* (1 1 0) fluorite-type mercury(II) fluoride surface, 3.9 Å film: r2SCAN+SOC (remark: doubtful: it includes the strain energy of another functional's geometry) surface energy γ 0.5 J m-2
* (0 1 0) Cs$_{2}$Cd$_{2}$SPo$_{2}$ surface in C2/m, no. 12, 7.1 Å film: r2SCAN+rVV10 (remark: doubtful: it includes the strain energy of another functional's geometry) surface energy γ 0.4 J m-2